Simulation summary

Formula; Symmetry; Case; Theory; Remark; Result
wurtzite GaN; P6₃mc, #186; C-O pair (C(N)–O(N)); HSE; -; "(+/0) donor level above the valence band 0.38 eV; (+/0) donor level below the conduction band 2.81 eV"
rutile SnO2; P42/mnm; N on O's site next to interstitial H; PBE0; "N_O–H_i(+5) may not be converged; the host may rearrange around N_O–H_i(+5)"; (5+/2+) transition level above the valence band 0.88 eV
rhombohedral Li₂TaNbO₆; R3, #146; substitutional W impurity at the Ta site; HSE; -; "(+/0) donor level above the valence band 4.10 eV; (+/0) donor level below the conduction band 1.05 eV"
roterbärite (BiCuPdSe₃); -; substitutional N impurity at the Se site, Wyck. 4a, frac. coords. 0.23 0.63 0.91; r2SCAN with HSE06 band edges; -; "(0/-) acceptor level above the valence band 0.01 eV; (0/-) acceptor level below the conduction band 0.99 eV"